Simulation summary

Compound	Space group	System	Method	Remark	Result
PdK2F4	I4/mmm	-	PBEsol	-	density of electronic states g(E) within roughly 0.2 eV on either side of the Fermi level 0.222 states/eV per atom
Ti2O3	R-3c	(0001) slab, film 9.2 angstroms in thickness	r2SCAN	-	density of electronic states g(E) within roughly 0.2 eV on either side of the Fermi level 0.997 states/eV per atom
rock salt ScC	-	-	rVV10	-	density of electronic states g(E) within roughly 0.2 eV on either side of the Fermi level 0.727 states/eV per atom; average Fermi velocity 5.557 10⁵ m/s
MgZn2-type Al2Hf	-	(10-10) slab, film 13.5 angstroms in thickness	PBEsol	-	density of electronic states g(E) within roughly 0.2 eV on either side of the Fermi level 0.454 states/eV per atom
Fe2RhCo	Fm-3m	(110) surface, 8.2 Å film	PBEsol	-	density of electronic states g(E) within roughly 0.2 eV on either side of the Fermi level 0.769 states/eV per atom; spin polarization near the Fermi level -51.98 %; maximum local spin moment 3.009 Bohr magnetons
Zr3Ga2	P4/mbm	(100) surface, 11.0 Å film	PBE	-	density of electronic states g(E) within roughly 0.2 eV on either side of the Fermi level 1.325 states/eV per atom
MoWGeSi3	Amm2	(010) slab, film 9.1 angstroms in thickness	PBEsol	-	density of electronic states g(E) within roughly 0.2 eV on either side of the Fermi level 0.532 states/eV per atom
FeMn	P4/mmm	(101) slab, film 7.9 angstroms in thickness	LDA	doubtful	density of electronic states g(E) within roughly 0.2 eV on either side of the Fermi level 1.357 states/eV per atom
TiN	-	(001) slab, film 6.4 angstroms in thickness	LDA (VWN)	-	density of electronic states g(E) within roughly 0.2 eV on either side of the Fermi level 0.411 states/eV per atom
Al12Mo	Im-3	(001) slab, film 7.6 angstroms in thickness	LDA	-	density of electronic states g(E) within roughly 0.2 eV on either side of the Fermi level 0.391 states/eV per atom
FeB-type ZrGe	-	(001) slab, film 10.8 angstroms in thickness	PBE	-	density of electronic states g(E) within roughly 0.2 eV on either side of the Fermi level 0.526 states/eV per atom
NiPtGeSi	Pmn2_1	(100) slab, film 7.0 angstroms in thickness	PBEsol	-	density of electronic states g(E) within roughly 0.2 eV on either side of the Fermi level 0.464 states/eV per atom
B2 CuY	-	(110) slab, film 12.1 angstroms in thickness	r2SCAN	-	density of electronic states g(E) within roughly 0.2 eV on either side of the Fermi level 0.665 states/eV per atom
W3Ge2Si4	Fmm2	(010) slab, film 13.8 angstroms in thickness	PBE	-	density of electronic states g(E) within roughly 0.2 eV on either side of the Fermi level 0.523 states/eV per atom
MoW	C2/m	(100) slab, film 8.9 angstroms in thickness	PBEsol	-	density of electronic states g(E) within roughly 0.2 eV on either side of the Fermi level 0.801 states/eV per atom
TiHfSi2	Pmc2_1	-	PBE	-	density of electronic states g(E) within roughly 0.2 eV on either side of the Fermi level 0.264 states/eV per atom
cubic SiP2	-	(001) slab, film 8.5 angstroms in thickness	PBEsol	-	density of electronic states g(E) within roughly 0.2 eV on either side of the Fermi level 0.089 states/eV per atom
rock-salt AlAs	Fm-3m	-	r2SCAN	-	density of electronic states g(E) within roughly 0.2 eV on either side of the Fermi level 0.366 states/eV per atom; average Fermi velocity 7.355 10⁵ m/s
D03-ordered AlFe3	-	(110) slab, film 4.0 angstroms in thickness	LDA	-	density of electronic states g(E) within roughly 0.2 eV on either side of the Fermi level 0.890 states/eV per atom; spin polarization near the Fermi level -13.48 %; maximum local spin moment 2.292 Bohr magnetons
AlPt2Mg	-	(001)-cut slab, about 10 Å thick, orientation given in the ordered crystal's axes, with cadmium in place of the outermost magnesium	optB88-vdW	doubtful	density of electronic states g(E) within roughly 0.2 eV on either side of the Fermi level 0.399 states/eV per atom
NbB	-	(001)-cut slab, thickness ≈ 8 Å, Ta substituted for the outermost Nb	LDA	-	density of electronic states g(E) within roughly 0.2 eV on either side of the Fermi level 0.252 states/eV per atom
α-TiCl3	-	two-dimensional crystal, 2-layer	PBE+D3(BJ)	-	density of electronic states g(E) within roughly 0.2 eV on either side of the Fermi level 0.671 states/eV per atom; spin polarization near the Fermi level 99.98 %; maximum local spin moment 0.740 Bohr magnetons
NiTiSi2	Pmmn	(001) slab, film 9.7 angstroms in thickness	PW91	-	density of electronic states g(E) within roughly 0.2 eV on either side of the Fermi level 0.673 states/eV per atom
hcp Ag	-	(0001) slab, film 21.1 angstroms in thickness	LDA	-	density of electronic states g(E) within roughly 0.2 eV on either side of the Fermi level 0.307 states/eV per atom